Simulation summary

According to PET-MAD (a learned potential, unrelaxed), wide sample 5 of an amorphous Ti0.50Si0.50 contact on Si with Se at interstitial site 1 of the film (neighbours: 1 Ti, 5 Si) has a segregation energy E_seg from the bulk of -0.492 eV.